Simulation summary

Sr2BiPuO6 (C2/m, monoclinic) / r2SCAN+U / Pu 5f electron count per atom (filled states) 4.7 / centre of gravity of the occupied Pu 5f states with respect to the top of the valence band -1.84 eV / O 2p electron count per atom (filled states) 4.9 / centre of gravity of the occupied O 2p states with respect to the top of the valence band -2.58 eV
La2Ni2GeSi (P-6m2, hexagonal) / r²SCAN / CIELAB lightness L* 74 / CIE 1976 a* coordinate 3 / b* 5 / CIELAB chroma C* 6
Li2LaCeS4 (P2/m, monoclinic) / r²SCAN / V/N 22.9 Å³/atom
Rb3Cr2NpSe6 (C2/m, monoclinic) / r2SCAN+rVV10 / calculated direct gap E_g^dir 0.58 eV / calculated E_gap with SO coupling 0.39 eV
InAlTe3 (Cc, monoclinic) / r2SCAN+rVV10 / average Bader charge of In 0.80 e / average Bader charge of Al 1.97 e / average Bader charge of Te -0.92 e
Rb2CeSc2S6 (C2/m) / r2SCAN+rVV10 shifted to the HSE06 gap / refractive index along c* at a wavelength of 589 nm 2.18 / real part of the refractive index for E ∥ a at 589 nm 2.50 / n_b(589 nm) 2.50
Bi6Ti3MoO18 (P1, triclinic) / r²SCAN / a-axis hole effective mass 3.2 m₀ / m_h* along b 7.3 m₀
Ra3Y2MoO9 (P-3m1) / r²SCAN / m_e* in the ab plane 1.1 m₀ / effective electron mass in the c direction 2.2 m₀